When monoclinic K₂CaHfS₄ (space group P2/m, #10) is calculated with DFT-HSE06, the calculated electronic band gap is 2.26 eV.

When Nb2B (space group R3m) is calculated with DFT-HSE06, the calculated electronic band gap is 0.00 eV.